Computed values

reaction Mo(CH2CHCH2)Cp(CO)2* → MoCp(CO)2* + CH2CHCH2* on Mo(321); rev-vdW-DF2 (remark: this method puts whole depositions too far uphill); energy of reaction with all species adsorbed separately -1.09 eV
reaction Ru(CH3)Cp(CO)* → RuCp(CO)* + CH3* on Ru(0001); optB88-vdW//rev-vdW-DF2 (remark: this method puts whole depositions too far uphill); energy of reaction with all species adsorbed separately -0.75 eV